erbium cobalt germanide (Er3Co2Ge4) in C2/m
functional: r2SCAN
remark: 4f moments left out
net moment: 0.0 μB per atom

YCo2B2 in I4/mmm, spin-orbit: if heavy
functional: r2SCAN
resistivity at 300 K of a square wire 8 nm wide in r2SCAN, with any correction for spin-orbit coupling: 21.6 μΩ cm

BaFN3 in P6_3/mmc
functional: HSE06
volume: 20 Å³ per atom

sodium tantalum niobium oxide (Na2TaNbO4) in Pm
functional: r2SCAN
density: 7.15 g/cm³
energy above competing phases: 156 meV/atom
cohesive energy: 5.79 eV/atom

Hf3Ti2TaN6 in Cm
functional: r2SCAN with the coupling to phonons
Sommerfeld coefficient γ in r2SCAN: 17.42 mJ/(mol K²)

CuGdLaO6Ti in P2_1
functional: r2SCAN+U
energy of formation: -3.1 eV per atom

sodium indium antimonide (NaInSb2) in P-42_1m, temperature: 600, bands: hse06, carriers: electrons, doping: 19
functional: perturbation theory (r2SCAN)
electronic permittivity, as AMSET was given it: 14.2

calcium aluminum tantalum nitride (Ca2AlTaN4) in I-4
functional: HSE06
volume: 14 Å³ per atom

calcium beryllium oxide (CaBe3O4) in P-62c
functional: r2SCAN
density: 2.80 g/cm³
energy above competing phases: 78 meV/atom
cohesive energy: 6.07 eV/atom

Cs4TiO4 (cesium orthotitanate) in P-1, (1 0 0) surface plane
functional: r2SCAN
surface energy: 0.3 J/m²

Mo4Zn5Ga5 intermetallic in Cmmm
functional: r2SCAN
bulk modulus: 134 GPa

MgI2 (magnesium iodide) in P4_2/mnm, (1 0 1) surface plane
functional: r2SCAN
surface energy: 0.1 J/m²